DFT results

DFT (r2SCAN) run on half-Heusler TiIrAs (F-43m), -0.5% biaxial strain in the (001) plane finished: volume = 17.1 Å³ per atom